With r2SCAN, we obtain for NiP (space group Cmc21) an average interband ε₂ between 800 and 2500 nm of 43.
With r2SCAN, we obtain for Zr6MoSb2 (space group P-62m) an average interband ε₂ between 800 and 2500 nm of 48.
Calculations on MgPd14In (space group P4/mmm) with r2SCAN yield an average interband ε₂ between 800 and 2500 nm of 51.
With r2SCAN, we obtain for TiRh4Zn2Si (space group P4/mmm) an average interband ε₂ between 800 and 2500 nm of 20.
Calculations on ScMgAuSn (space group Pmmm) with r2SCAN yield an average interband ε₂ between 800 and 2500 nm of 23.
Calculations on MoGaB (space group Cmcm) with r2SCAN yield an average interband ε₂ between 800 and 2500 nm of 20.
Calculations on CaRu2GeSi (space group I4mm) with r2SCAN yield an average interband ε₂ between 800 and 2500 nm of 29.
With r2SCAN, we obtain for AgNiSe2 (space group P63/mmc) an average interband ε₂ between 800 and 2500 nm of 15.
Calculations on TbPtGe (space group Pnma) with r2SCAN yield an average interband ε₂ between 800 and 2500 nm of 21.
Calculations on Sn3IrS8 (space group C2/m) with r²SCAN+rVV10 yield an average interband ε₂ between 800 and 2500 nm of 4.1.
Calculations on La2Pt3AgAs4 (space group P-4m2) with r2SCAN yield an average interband ε₂ between 800 and 2500 nm of 28.
With r²SCAN+rVV10, we obtain for Tb10B2Br15 (space group P-1) an average interband ε₂ between 800 and 2500 nm of 6.3.
Calculations on Pd12Cu3Ga (space group P4/mmm) with r2SCAN yield an average interband ε₂ between 800 and 2500 nm of 43.
Calculations on Zr2NbZn6 (space group P6/mmm) with r2SCAN yield an average interband ε₂ between 800 and 2500 nm of 26.
With r2SCAN, we obtain for Ba2Ga7Al (space group P-4m2) an average interband ε₂ between 800 and 2500 nm of 28.
With r2SCAN, we obtain for YNbC2 (space group Pnma) an average interband ε₂ between 800 and 2500 nm of 20.
With r2SCAN, we obtain for Sc4GeTe3 (space group I4/mmm) an average interband ε₂ between 800 and 2500 nm of 9.4.
With r2SCAN, we obtain for YIr2AlB (space group Cmcm) an average interband ε₂ between 800 and 2500 nm of 30.
With r²SCAN+rVV10, we obtain for Ti2AsSe2 (space group R-3m) an average interband ε₂ between 800 and 2500 nm of 19.
With r2SCAN, we obtain for Pd3CuAg2 (space group P-3m1) an average interband ε₂ between 800 and 2500 nm of 24.
Calculations on Sc3Zr3RuBi2 (space group P-62m) with r2SCAN yield an average interband ε₂ between 800 and 2500 nm of 37.
Calculations on MgTi4Ru5 (space group P4/mmm) with r2SCAN yield an average interband ε₂ between 800 and 2500 nm of 16.
With r2SCAN, we obtain for Sr2YPt9 (space group R-3m) an average interband ε₂ between 800 and 2500 nm of 45.
With r2SCAN, we obtain for TiWB4 (space group Immm) an average interband ε₂ between 800 and 2500 nm of 53.
With r2SCAN, we obtain for KCoOsP2 (space group I-4m2) an average interband ε₂ between 800 and 2500 nm of 6.7.
Calculations on NbIrGa (space group P-6m2) with r2SCAN yield an average interband ε₂ between 800 and 2500 nm of 7.5.
Calculations on CaLa2Zn (space group P4/mmm) with r2SCAN yield an average interband ε₂ between 800 and 2500 nm of 38.
With r2SCAN, we obtain for La2YPt3Ge4 (space group P-4m2) an average interband ε₂ between 800 and 2500 nm of 29.
With r2SCAN, we obtain for Ta4AlB10 (space group P6/mmm) an average interband ε₂ between 800 and 2500 nm of 49.
Calculations on ScTiB4 (space group Immm) with r2SCAN yield an average interband ε₂ between 800 and 2500 nm of 11.
With r2SCAN, we obtain for CrPd4PtP (space group P4/mmm) an average interband ε₂ between 800 and 2500 nm of 35.
Calculations on ScTe5 (space group Cm) with r²SCAN+rVV10 yield an average interband ε₂ between 800 and 2500 nm of 11.